Q: What does DFT (r2SCAN) give for the (001) surface plane of SnGe2 (tin germanide) [#51]?
A: The surface energy γ is 0.74 J/m².

Q: What does r2SCAN+U give for Ni16CeSi7O32 [#215] (remark: the magnetic order is undecided)?
A: The magnetic moment per atom is 0.00 μB/atom.

Task: estimate the DFT (PBEsol) result for AgNa2SbO4 [#13].
Answer: shear elastic modulus 34 GPa and Young's modulus 86 GPa

Task: estimate the r2SCAN+rVV10 result for the (001) surface of Ca2SnS4 [Pnma].
Answer: surface energy γ 0.74 J/m²

Q: What does r2SCAN+rVV10 give for La6GeTe7 [#4]?
A: The magnetic moment per atom is 0.00 μB/atom.

Q: What does DFT (r2SCAN) give for Zr2TiSi (zirconium titanium silicide) [#86]?
A: The ρ is 5.50 g/cc, the atomisation energy per atom is 5.69 eV per atom and the DOS(EF) is 0.838 per eV per atom.

Q: What does DFT (r2SCAN) give for Ce6UO12 [R-3] (remark: the magnetic order is undecided)?
A: The magnetic moment per atom is 0.32 μB/atom.

Task: estimate the DFT (r2SCAN) result for CsOs16Si14Sb2 [Pmn21].
Answer: formation energy -0.21 eV per atom

Task: estimate the DFT (PBEsol) result for cadmium tin diarsenide [#55].
Answer: shear elastic modulus 16 GPa and Young's modulus 38 GPa
As measured, CdSnAs2 (I-42d) has a Young's modulus of 75.3 GPa.

Q: What does r2SCAN+rVV10 give for Rb31GaB2F8Br24Cl6 [#160]?
A: The average volume per atom is 34.8 Å3/atom.

Q: What does DFT (r2SCAN) give for Ti3H (titanium hydride) [#164]?
A: The shear elastic modulus is 45 GPa and the Young's modulus is 119 GPa.

Q: What does DFT (r2SCAN) give for KPt4Si4 [I422]?
A: The ρ is 9.50 g/cc, the atomisation energy per atom is 5.45 eV per atom and the DOS(EF) is 0.115 per eV per atom.
Measurements on KPt4Si4 (tetragonal, I4/mcm) find a density of 9.34 g/cm³ (directly measured, not X-ray density).

Q: What does r2SCAN+rVV10 give for CaHgMo2O8 (calcium mercury molybdenum oxide) [#14]?
A: The magnetic moment per atom is 0.00 μB/atom.

Q: What does r2SCAN+rVV10 give for Zn4Pd6Rh4CsAs4 [#123]?
A: The ρ is 8.93 g/cc, the energy relative to competing phases is 36 meV/atom, the atomisation energy per atom is 4.23 eV per atom and the DOS(EF) is 0.27 per eV per atom.

Task: estimate the r2SCAN+rVV10 result for Pb2HfO6 (lead hafnium oxide) [#60].
Answer: magnetic moment per atom 0.00 μB/atom

Task: estimate the r2SCAN+U result for CaVO5P [#15].
Answer: bulk modulus B0 122 GPa

Task: estimate the DFT (r2SCAN) result for SrRhGe3 [Cmmm].
Answer: magnetic moment per atom 0.00 μB/atom

Q: What does DFT (r2SCAN) give for Ba4Mg3Al4O12 [I4/mmm]?
A: The electronic dielectric permittivity εel (r2SCAN meta-GGA) is 3.08.

Task: estimate the DFT (r2SCAN) result for NiCr3Ru4B8O24 [#148].
Answer: calculated bandgap 0.00 eV

Task: estimate the r2SCAN+rVV10 result for Ti16N17 (titanium nitride) [#87].
Answer: average volume per atom 9.6 Å3/atom

Q: What does DFT (r2SCAN) give for interstitial He in Ba3Y2Zr2Si16N28 [Pm]?
A: The single-atom helium binding energy in the host is -0.08 eV, the ΔV_rel(He_i) is 0.3 Å³ and the Δμ_tot of the cell upon incorporation of a single He atom is 0.00 μB.

Q: What does HSEsol give for Pb26RbSe26F [#107]?
A: The formation energy is -0.66 eV per atom.

Q: What does DFT (r2SCAN) give for NdRu2Ge2 (neodymium ruthenium germanide) [#139]?
A: The ρ is 8.93 g/cc, the energy relative to competing phases is -119 meV/atom and the DOS(EF) is 0.41 per eV per atom.

Q: What does hybrid DFT (HSE06) give for Na3PoF [#221]?
A: The calculated minimum vertical gap between the valence and conduction bands is 2.61 eV and the calculated electronic band gap Eg with SOC included is 1.79 eV.